Simulation summary

Crystal, Space group, Theory, Calculated energy gap [eV], experimental value
chalcopyrite CuGaTe2, "I-42d, No. 122", an optimally tuned hybrid with spin-orbit coupling, 1.2, band gap 1.23 eV (chalcopyrite)
KBa2I5, "P21/c, No. 14", HSE, 4.6, -